[r2SCAN on HSE06 geometries] wurtzite AlN (space group P63mc), Hf on Al's site, charge -1, spin 1, about Cs symmetry, nucleus: Al with 4 N at 1.87 to 1.91 Å, 3.35 Å from the atom with the most spin (remark: the ground state is unsure): quadrupole coupling constant C_Q(²⁷Al) = -2.93 MHz, net spin within the atom's Voronoi cell = 0.011 electrons
[PBEsol on HSE06 geometries] α-Al2O3 (space group R-3c), Ca on Al's site next to a vacancy of O, charge 0, spin 1/2, about C1 symmetry, nucleus: Al with 5 O at 1.76 to 1.98 Å, 3.79 Å from the atom with the most spin: quadrupole coupling constant C_Q(²⁷Al) = 5.80 MHz, net spin within the atom's Voronoi cell = 0.083 electrons
[HSE] hafnium zirconate (space group No. 7), Al(Zr)–H(i) center, polar orthorhombic phase, Hf and Zr in alternate (001) planes, charge +1, spin 1/2, about C1 symmetry, nucleus: Al with 5 O at 1.85 to 1.97 Å and 1 H at 2.13 Å, part of the defect, 2.52 Å from the atom with the most spin (remark: a lower, rearranged state exists): quadrupole coupling constant C_Q(²⁷Al) = 5.40 MHz, asymmetry parameter of the electric-field-gradient (EFG) tensor = 0.05, net spin within the atom's Voronoi cell = -0.001 electrons, local s-channel spin population (PAW-sphere projection) = -0.001 electrons, atomic p spin population ρ_p (PAW sphere) = -0.001 electrons
[r2SCAN on HSE06 geometries] α-gallium mononitride, Al(Ga)–Mn(Ga) center, charge -1, spin 5/2, about C1 symmetry, nucleus: Al with 4 N at 1.85 to 1.91 Å, part of the defect, 3.18 Å from the atom with the most spin: quadrupole coupling constant C_Q(²⁷Al) = -3.77 MHz, net spin within the atom's Voronoi cell = 0.012 electrons